First-principles data

| formula | space group | case | theory | remark | result |
|---|---|---|---|---|---|
| MnTi2Te6 | - | nanosheet | DFT-PBEsol | - | WF 4.70 eV |
| monoclinic In2B2PAs3 | Cm, monoclinic | (010)-oriented surface, t_film = 5.6 Å | HSE12s | - | theoretical band-gap energy 0.44 eV |
| rhombohedral Cu2NiIrSc4 | R-3m, rhombohedral | V(Ir)[0], 32-atom simulation cell, with respect to the elemental phases | DFT-r2SCAN | - | formation energy 2.99 eV |
| α′-InAg3 | Pm-3m, cubic | (311)-oriented surface, t_film = 5.0 Å | DFT-r2SCAN | - | WF 4.28 eV |
| Mg14YSn | P-6m2 | neutral Mg vacancy (next to 10 Mg and 2 Sn), 32-atom cell, from the pure elements | rMS-RPBEl | doubtful: it includes the strain energy of another functional's geometry | formation energy 0.83 eV |
| tetragonal RhY4 | I-42d, tetragonal | Pd(Rh), on 1 of 6 sublattice sites | DFT-PBEsol | doubtful | total magnetic moment per cell 0.052 μ_B |
| HfZrSn | Pnma | (001) surface, 13.6 Å film | DFT-r2SCAN | - | mean NN distance 2.968 Å; z_max − z_min of the slab's atomic positions 12.17 Å; minimum interatomic distance 2.888 Å |
| hexagonal TaSe2 | P-6m2, hexagonal | Pd(Ta) (site 1 of 3), on 1 of 16 sublattice sites | HSE12s | doubtful: the cells may differ in a second way, such as a distortion that only some of them made, so their differences needn't come from the stated change | near-Fermi-level density of states (DOS, window half-width ≈ 0.4 eV) 0.390 states/eV per atom |
| monoclinic CdPb4SeS2Te2 | C2/m, monoclinic | - | r2SCAN+rVV10 | doubtful: it includes the strain energy of another functional's geometry | mixing energy relative to Pb4CdSe3Te2 and Pb4CdS3Te2 in the R-3m structure 1.031 meV atom⁻¹ |
| cubic Cr4MoHf | F-43m, cubic | - | AM05 | - | near-Fermi-level density of states (DOS, window half-width ≈ 0.4 eV) 1.119 states/eV per atom |
| monoclinic FeRu5Sc6 | C2/m, monoclinic | Os(Ru) (site 1 of 3), on 1 of 10 sublattice sites | DFT-r2SCAN | - | ΔE_sub 0.33 eV |
| monoclinic BiScSr2O6 | P2_1/c, monoclinic | (010)-oriented surface, t_film = 11.6 Å | DFT-HSE06 | - | valence band maximum below the vacuum level 6.86 eV |
| tetragonal FeVTa2 | P4/mmm, tetragonal | (110)-oriented surface, t_film = 8.7 Å | DFT-PBEsol | - | mean NN distance 2.554 Å; z_max − z_min of the slab's atomic positions 6.466 Å; minimum interatomic distance 2.447 Å |
| tetragonal AuCo2S4 | I4_1/amd, tetragonal | Cu(Au), on 1 of 4 sublattice sites | DFT-r2SCAN | - | near-Fermi-level density of states (DOS, window half-width ≈ 0.4 eV) 0.433 states/eV per atom |
| cubic Sc4ZnMgSe8 | F-43m, cubic | - | DFT-r2SCAN | - | hole conductivity effective mass (directional harmonic mean) 0.405 m₀; mixing energy relative to MgSc2Se4 and ZnSc2Se4 in the Fd-3m structure 1.879 meV atom⁻¹ |
| Ta2Ir2AlSb | Fdd2 | neutral Al vacancy, 24-atom cell | TPSS | - | theoretical ε(lowest unoccupied) − ε(highest occupied) 0.000 eV |
| Mo3S4 | R-3 | F substituting for S (4-fold site), 1 in 16 | DFT-HSE06 | doubtful: it includes the strain energy of another functional's geometry | ΔE_sub -1.15 eV |
| Mg2PbSnSe4 | Pmm2 | neutral Se vacancy (site 3 of 4), 32-atom cell | PBEsol0 | - | theoretical widest gap in the density of states around EF 0.954 eV; theoretical ε(lowest unoccupied) − ε(highest occupied) 0.954 eV |
| tetragonal ordered Hf0.5Ti0.5B2 | I-4m2, tetragonal | (100)-oriented surface, t_film = 4.8 Å | HSE03 | - | theoretical band-gap energy 0.00 eV |
| tetragonal Ni2VSi3 | P-4m2, tetragonal | Ti(V), on 1 of 4 sublattice sites | r2SCAN+SOC | doubtful: it includes the strain energy of another functional's geometry | ΔE_sub -1.06 eV |
| tetragonal ZnCu2Sr2O2S2 | I4/mmm, tetragonal | - | DFT-PBEsol | - | cell volume per atom 15.3 A^3/atom |
| rhombohedral TaTi3C2N2 | R-3m, rhombohedral | V(Ta)[0], 32-atom simulation cell, with respect to the elemental phases | DFT-r2SCAN | - | formation energy 5.43 eV |
| hexagonal Fe5Si3 | P6_3/mcm, hexagonal | Li(Si), on 1 of 12 sublattice sites | PBEsol+DMFT | - | long-time d-shell moment in the paramagnet (maximum over sites) 1.588 μ_B; maximum instantaneous local moment of a d shell 2.248 μ_B |
| trigonal ZrPt3TeSe7 | P3m1, trigonal | P(Se) (site 7 of 7), on 1 of 21 sublattice sites | r2SCAN+D3(BJ)+SOC | doubtful: it includes the strain energy of another functional's geometry | ΔE_sub 0.17 eV |
| orthorhombic Al2NiLu | Cmcm, orthorhombic | (001)-oriented surface, t_film = 13.5 Å | DFT (LDA) | - | WF 4.17 eV |
| normal spinel V2ZnO4 | - | Cu(V), on 1 of 8 sublattice sites | BEEF-vdW | not the ground state | near-Fermi-level density of states (DOS, window half-width ≈ 0.4 eV) 0.548 states/eV per atom; DOS spin polarization near EF 93.95 %; total magnetic moment per cell 12 μ_B; maximum atom-resolved spin moment 1.751 μ_B |
| Ti4C2AsP | P-6m2 | neutral C-on-As antisite, 32-atom cell, from the pure elements | DFT-r2SCAN | - | formation energy 2.81 eV |
| Fe3Si4 | C2/m | (010) surface, 9.0 Å film | r2SCAN+rVV10 | - | net magnetic moment μ 0.83 μ_B/atom |
| orthorhombic Ag2GeSbS4 | Pmn2_1, orthorhombic | (110)-oriented surface, t_film = 10.3 Å | DFT-PBEsol | - | valence band maximum below the vacuum level 4.83 eV |
| In2GaAl3P6 | Pm | Ge substituting for In (site 2 of 2), 1 in 4 | DFT-PBEsol | doubtful | total magnetic moment per cell 0.173 μ_B; maximum atom-resolved spin moment 0.025 μ_B |
| tetragonal CrCu2Se4 | I-42m, tetragonal | nanosheet, thickness of 2 layers | r2SCAN+rVV10 | - | E_vac − E_CBM 4.88 eV |
| tetragonal Sc5Sb4S | I4/mmm, tetragonal | (100)-oriented surface, t_film = 4.0 Å | HSEsol | - | near-Fermi-level density of states (DOS, window half-width ≈ 0.2 eV) 0.291 states/eV per atom |